Calculated properties

crystal & symmetry & functional & formation energy [eV/atom] \\
\hline
SnAs₂Se₄ & Cmcm & r2SCAN & -0.14 \\
LaAt4 & P-1 & r2SCAN+rVV10 & -1.17 \\
Mn₃CrTe₈ & R3̄m & r2SCAN+rVV10 & -0.40 \\
Rb6InAs3 & P21/m & r2SCAN+rVV10 & -0.56 \\